First-principles data

Formula & Case & Theory & Remark & Quadrupole coupling C_Q of ¹⁷O [MHz] & Field-gradient asymmetry η \\
\hline
amorphous-phase InGaZnO$_{4}$ & O atom (bonded to 3 In and 1 Ga; to 2 In and 1 Ga without the defect; 3.05 Å from the defect) at an O vacancy holding one H (charge -1; as H on metal; the missing O was bonded to 3 In; nearest metals In at 1.9 Å, In at 2.0 Å, In at 2.2 Å, Zn at 3.0 Å and In at 3.1 Å) & r2SCAN meta-GGA & such values missed their lab check; a learned potential made the glass; it may ionize in a larger cell; metals trap two of the electrons, and in HSE06 such forms are almost never as stable as charge +1 & 2.55 & 0.80 \\